At the DFT-r2SCAN level, the ScIn3C3 (11-20) surface [P-6m2] (9.5 Å thin film) shows a specific surface energy of 0.29 J m⁻². At the DFT-PBEsol level, the (10-10) surface of wurtzite AlN [P63mc] (16.2 Å film) shows a specific surface energy of 2.33 J m⁻². According to PET-MAD-S 1.6 (machine-learned potential), the zinc oxide (11-20) surface (9.9 Å thin film) has a specific surface energy of 1.17 J m⁻². According to DFT-PBE, the Ru2GeSi (100) surface [P21] (4.8 Å thin film) (remark: doubtful: it includes the strain energy of another functional's geometry) has a specific surface energy of 1.70 J m⁻².